crystal, space group, system, functional, me* [m0]
ordered Hf0.5Ti0.5O2, "I41md, No. 109", "ε_biax = +2.25% in the (001) plane, all other strains zero", DFT (LDA), 1.19
Mg2HfSiO6, "R3, No. 146", -, DFT (PBE), 0.54
InGa2AlS6, "R3, No. 146", -, DFT (PBE), 0.09
ordered Sc0.5In0.5N, "Pmm2, No. 25", -, SCAN, 0.29